Simulation summary

F-covered Ru(10-10) at a coverage of 26.2 F atoms/nm², starting from the clean surface, periodic surface cell, 0.92 nm² in area
functional: r²SCAN+rVV10
remark: a rebuilt layer, which a real surface needn't reach; from a provisional projection; its electronic state is in doubt; r2SCAN+rVV10's magnetism here may be an artefact
pre-modification mean ICOHP of intact back bonds to Ru for lifted surface Ru coordinated by 6 added F: -1.46 eV
mean ICOHP of the surviving back bonds to ruthenium after modification, for a lifted surface ruthenium atom bonded to 6 of the added fluorine atoms: -0.07 eV